Simulation summary

According to LAK on r²SCAN geometries, an O atom (bonded to 1 Ga and 3 Zn at 1.91 to 2.13 Å) in amorphous phase of In-Ga-Zn-O with 1:1:4 cation stoichiometry (defect-free, melt-quenched sample 4) (remark: such values missed their lab check; a learned potential made the glass) has an electric quadrupole coupling constant C_Q of the O-17 nucleus of 2.89 MHz. According to HSE06 on r²SCAN geometries, an O atom (bonded to 2 Ga and 2 Zn; 2.49 Å from the defect) at an O vacancy holding one H (charge -1; as H on metal; the missing O was bonded to 2 Ga and 1 Zn; nearest metals Ga at 1.6 Å, Zn at 1.7 Å, Ga at 2.1 Å, Ga at 3.1 Å and Zn at 3.5 Å) in a-InGaZnO4 model prepared by cooling at 3 K/ps (remark: such values missed their lab check; a learned potential made the glass; it may ionize in a larger cell; metals trap two of the electrons, and in HSE06 such forms are almost never as stable as charge +1) has an electric quadrupole coupling constant C_Q of the O-17 nucleus of 3.71 MHz. At the HSE06 on r²SCAN geometries level, an O atom (bonded to 1 Ga and 3 Zn; 3.93 Å from the defect) at interstitial H (charge -1; as H on metal; nearest metals Zn at 1.7 Å, In at 1.9 Å, Zn at 2.3 Å, Zn at 2.9 Å and Ga at 3.1 Å) in amorphous phase of In-Ga-Zn-O with 1:1:2 cation stoichiometry (remark: such values missed their lab check; a learned potential made the glass; usually not the lowest form at this charge; includes a lasting rearrangement of the glass; the sign means little, as η is near 1) shows an electric quadrupole coupling constant C_Q of the O-17 nucleus of -2.55 MHz. According to LAK on r²SCAN geometries, an O atom (bonded to 2 In and 2 Ga; to 2 In and 1 Ga without the defect; 3.32 Å from the defect) at an O vacancy holding one H (charge -1; as H on metal; the missing O was bonded to 2 In, 1 Ga and 1 Zn; nearest metals In at 1.5 Å, In at 1.8 Å, In at 2.6 Å, In at 2.8 Å and Ga at 3.4 Å) in amorphous phase of In-Ga-Zn-O with 2:3:1 cation stoichiometry (remark: such values missed their lab check; a learned potential made the glass; metals trap two of the electrons, and in HSE06 such forms are almost never as stable as charge +1) has an electric quadrupole coupling constant C_Q of the O-17 nucleus of -3.36 MHz.